First-principles data

| Compound | Symmetry | System | Method | Remark | Result |
|---|---|---|---|---|---|
| Hf2Zr2TiSe10 | R-3m | - | SevenNet-l3i5 (machine-learned potential) | doubtful: it relaxed to a cell whose proportions differ from the given one's by over 8% | softest optical mode frequency at q = 0 (negative if unstable) -32.95 cm-1 |
| gray selenium (Se) | - | ε_biax = +0.8% in the (10-10) plane | PBEsol+D3(BJ) | - | softest optical mode frequency at q = 0 (negative if unstable) 125.2 cm-1 |
| MgSc2SiO6 | P-6m2 | - | MACE-MPA-0+D3(BJ) (machine-learned potential) | - | softest optical mode frequency at q = 0 (negative if unstable) -62.59 cm-1 |
| Be12Pt | I4/mmm | +1.5% strain applied along the [001] axis | PBE | - | softest optical mode frequency at q = 0 (negative if unstable) 93.88 cm-1 |
| ordered Hf0.25Zr0.75N | Cmmm | - | PET-OMat-S (machine-learned potential) | - | softest optical mode frequency at q = 0 (negative if unstable) 122.8 cm-1 |
| ordered AlP0.5As0.5 | R3m | ε_biax = +2.4% in the (0001) plane | PBEsol | - | softest optical mode frequency at q = 0 (negative if unstable) 87.29 cm-1; direction-averaged optical dielectric constant 9.076 |
| In2GaNSb2 | P3m1 | - | PBE | - | softest optical mode frequency at q = 0 (negative if unstable) 32.61 cm-1 |
| ordered ZnGa1.75Al0.25 | Amm2 | - | PET-OMat-S (machine-learned potential) | - | softest optical mode frequency at q = 0 (negative if unstable) -29.35 cm-1 |
| ZnS | P6222 | - | PBE+D3 | - | softest optical mode frequency at q = 0 (negative if unstable) 51.51 cm-1 |
| GeHfO4 | P21/c | - | PBE | - | softest optical mode frequency at q = 0 (negative if unstable) 65.08 cm-1 |
| ordered Cd0.4Zn0.6S0.6Se0.4 | R3m | - | Stillinger-Weber (force field) | - | softest optical mode frequency at q = 0 (negative if unstable) 43.50 cm-1 |
| Sc2YN3 | I4/mmm | - | PET-OMat-S (machine-learned potential) | - | softest optical mode frequency at q = 0 (negative if unstable) 111.6 cm-1 |